According to r2SCAN, Sc2MnNi2Sn in #164 has a formation energy of -0.4 eV/atom.
According to PBEsol, CaMgHgF6 in #44 has a formation energy of -2.9 eV/atom.
According to LDA, ScPdIn5 in #123 has a formation energy of -0.4 eV/atom.
At the PET-MAD-S 1.6 (machine-learned potential) level, ZnLuGaSe2STe in #1 shows a formation energy of -1.0 eV/atom.
At the MACE-MPA-0 (machine-learned potential) level, BaCa2Mg in #123 shows a formation energy of 0.0 eV/atom.
At the r²SCAN+rVV10 level, Pb6CdS7 in #139 shows a formation energy of -0.7 eV/atom.
According to optB86b-vdW, Ga4SiGe3Te4 in Cm (remark: doubtful: it includes the strain energy of another functional's geometry) has a formation energy of -0.2 eV/atom.
At the PBEsol level, BaSr2Cd2O5 in #12 shows a formation energy of -2.0 eV/atom.
At the LDA level, Hf3SnSe5Te3 in #156 (remark: doubtful: it includes the strain energy of another functional's geometry) shows a formation energy of -0.9 eV/atom.
At the PBEsol level, PtRhAl2 in #225 shows a formation energy of -1.0 eV/atom.
At the LDA level, TiMo2Ir in #216 shows a formation energy of -0.3 eV/atom.
According to MS1, Ga4B3Sb7 in #160 (remark: doubtful: it includes the strain energy of another functional's geometry) has a formation energy of 0.2 eV/atom.
According to mBEEF, D019 YMg3 in #194 has a formation energy of -0.1 eV/atom.
At the HSE06 level, antiperovskite Mn3ZnN shows a formation energy of -0.2 eV/atom.
At the PBEsol level, Cd3Be2SeTe4 in #119 shows a formation energy of -0.3 eV/atom.
At the r²SCAN+D3(BJ) level, AlGa3S4F4 in #156 shows a formation energy of -1.8 eV/atom.